First-principles data

Calculations on Nb3VAu2 (C2/m) with r²SCAN+rVV10 yield an enthalpy of formation of -0.11 eV atom⁻¹.
Calculations on ScTa2Ga4 (I4/mmm, #139) (-1.5% isotropic strain within the (001) plane) with DFT (r2SCAN) yield a strain along the (001) plane normal of 0.844 %.
Calculations on FeNi2Au (R-3m, #166) (-0.75% isotropic strain within the (0001) plane) with DFT-PBEsol yield an electronic DOS in a window of about ±0.2 eV centered on the Fermi energy of 0.887 states/eV per atom, a mean Fermi speed of 3.725 10⁵ m/s, an electron spin polarization in an energy window around EF of -61.72 %, a largest on-site spin moment of 2.671 μ_B, an elastic strain energy of 1.423 meV atom⁻¹ and a ⟨σ∥⟩ (tension positive) of -2.568 GPa.
Calculations on Li2KICl2 (I-42m, #121) with DFT (LDA) yield an enthalpy of formation of -1.92 eV atom⁻¹.
With DFT-PBEsol, we obtain for ordered In0.75Ga0.25P0.25As0.75 (Cm, #8) a volume per atom of 26.0 Å3/atom.
Calculations on ordered In2.5Al0.5N2Sb (P3m1, #156) with r²SCAN+SOC yield an electronic DOS in a window of about ±0.4 eV centered on the Fermi energy of 0.229 states/eV per atom.
With vdW-DF3-opt1, we obtain for Pd8AgAu (P2/m) an electronic DOS in a window of about ±0.2 eV centered on the Fermi energy of 1.760 states/eV per atom.
Calculations on Zr2Ni3 (Cmce, #64) with DFT-PBEsol yield an electronic DOS in a window of about ±0.2 eV centered on the Fermi energy of 1.079 states/eV per atom, a Voigt–Reuss–Hill shear modulus of 49.51 GPa, a Hill-averaged Young's modulus of 135.2 GPa, a Voigt-Reuss-Hill Poisson ratio ν_VRH of 0.365, a longitudinal wave velocity of the polycrystalline aggregate of 5.395 km s⁻¹ and a S-wave velocity of the polycrystalline material of 2.487 km s⁻¹.
Calculations on Co5Pt2Ni (R3m, #160) with EAM (force field) (remark: without LO-TO splitting) yield a highest-frequency Γ mode without LO–TO splitting of 296 cm^-1.
Calculations on La5Bi4As (Immm, #71) with hybrid DFT (HSE06) yield a theoretical band gap of 0.00 eV.
With DFT (r2SCAN), we obtain for PrAlH6 (R-3m, #166) a net magnetization of 0.25 μB per atom.
With MEAM (force field), we obtain for Pt4Ni5 (I4/mmm, #139) (+0.8% isotropic strain within the (001) plane) an elastic strain energy of 1.220 meV atom⁻¹ and a ⟨σ∥⟩ (tension positive) of 1.875 GPa.
Calculations on Co3Cu5 (Pmm2, #25) with DFT (r2SCAN) yield a volume per atom of 11.2 Å3/atom.
Calculations on ZrTi2VC4 (C2/m, #12) (-3.6% isotropic strain within the (001) plane) with DFT (r2SCAN) yield an elastic strain energy of 53.51 meV atom⁻¹ and a ⟨σ∥⟩ (tension positive) of -23.50 GPa.
With rev-vdW-DF2, we obtain for ordered AlTe0.5Se0.5 (P-6m2, #187) a harmonic mean of the directional hole effective masses of 0.321 m₀.
Calculations on In3Al3As4Sb2 (Cm) with DFT (LDA) yield a theoretical band gap of 0.00 eV.